HSE06 gives Pb6CdSe7 [I4/mmm] (-1% biaxial strain in the (110) plane) an ε_⊥ (normal to the (110) plane) of 0.210 %.
HSE06 predicts that tetragonal Ga2Se2Te [I41md] (biaxial ε_∥ = -1.5%, (110) plane) has an ε_⊥ (normal to the (110) plane) of 1.107 %.